First-principles data

1. copper(I) bromide, nanosheet: DFT (PBE) IP 5.25 eV
2. antimony trisulfide, nanosheet, uniaxial strain εyy = -2%, y in-plane and ⊥ shortest lattice vector: hybrid DFT (HSE06) IP 5.72 eV
3. SnSSe, sheet, +3% biaxial strain in its plane: HSE06@PBE IP 6.83 eV
4. As2SeS2, sheet: DFT (PBE) IP 5.71 eV